Calculated properties

compound; case; method; remark; barrier to permeation (highest point of the easiest path through the glass, relative to the free gas, median over 5 cells) [eV]; barrier to permeation with zero-point energy (highest point of the easiest path through the glass, relative to the free gas, median over 5 cells) [eV]; barrier to diffusion (highest point of the easiest path through the glass, relative to the lowest site, median over 5 cells) [eV]; barrier to diffusion with zero-point energy (highest point of the easiest path through the glass, relative to the lowest site, median over 5 cells) [eV]
normal-density amorphous SiO₂ generated by bond switching; one Kr atom; r²SCAN+rVV10; "this method missed its lab check on average over such films; the glass is a bond-switching model"; 1.49; 1.51; 1.66; 1.68